Sn in place of one Mo atom in the top plane of the Mo(110) surface
functional: BEEF-vdW on rescaled rev-vdW-DF2 geometries
remark: the same calculation in rev-vdW-DF2 missed its lab check on pure metals
substitution energy (Sn taken from solid α-Sn, Mo returned to solid Mo): -1.58 eV
segregation energy (from the like site 4.4 Å deep, negative if this site is favored): -2.27 eV

Si-terminated tetragonal MoSi2(112) with Ga substituted for one first-layer Si atom
functional: rev-vdW-DF2
remark: this method missed its lab check on pure metals
substitution energy (Ga taken from gaseous GaH3 minus 3/2 H2, Si returned to solid Si): -1.79 eV
segregation energy (from the like site 4.4 Å deep, negative if this site is favored): -0.91 eV

O substituting for one Ru atom 2.3 Å beneath the stepped Ru(10-15) surface, O does not stay on-site when relaxed
functional: BEEF-vdW on rescaled rev-vdW-DF2 geometries
remark: the same calculation in rev-vdW-DF2 missed its lab check on pure metals; metastable, as the impurity lies over 1 eV lower away from the site
substitution energy (O taken from gaseous H2O minus H2, Ru returned to solid Ru): 3.37 eV
segregation energy (from the like site 3.9 Å deep, negative if this site is favored): -0.34 eV

one Ti-for-Si substitution 3.1 Å deep in C54-type TiSi2(111) with Si termination, lattice parameters a < b < c
functional: BEEF-vdW on rescaled rev-vdW-DF2 geometries
remark: the same calculation in rev-vdW-DF2 missed its lab check on pure metals; the clean surface is partly reconstructed
substitution energy (Ti taken from solid Ti, Si returned to solid Si): 0.33 eV
segregation energy (from the like site 4.4 Å deep, negative if this site is favored): -0.47 eV

Al in place of one Ni atom 4.2 Å below the Al/Ni-terminated NiAl(110) surface
functional: RPBE on rescaled rev-vdW-DF2 geometries
remark: the same calculation in rev-vdW-DF2 missed its lab check on pure metals
substitution energy (Al taken from solid Al, Ni returned to ferromagnetic solid Ni): 1.61 eV

H_Rh defect 2.2 Å below the Rh(111) surface, H sits at the side of the vacancy, whose formation is included
functional: r2SCAN+rVV10 on rescaled rev-vdW-DF2 geometries
remark: the same calculation in rev-vdW-DF2 missed its lab check on pure metals; the slab may have a lower magnetic state
substitution energy (H taken from gaseous ½ H2, Rh returned to solid Rh): 1.37 eV
segregation energy (from the like site 4.3 Å deep, negative if this site is favored): -0.54 eV

Ta_Cu defect 2.5 Å below the Cu(110) surface
functional: r2SCAN+rVV10 on rescaled rev-vdW-DF2 geometries
remark: the same calculation in rev-vdW-DF2 missed its lab check on pure metals
substitution energy (Ta taken from solid Ta, Cu returned to solid Cu): 1.11 eV
segregation energy (from the like site 3.7 Å deep, negative if this site is favored): -0.23 eV

I_W defect 4.4 Å below the W(110) surface
functional: rev-vdW-DF2
remark: this method missed its lab check on pure metals
substitution energy (I taken from gaseous HI minus ½ H2, W returned to solid W): 4.61 eV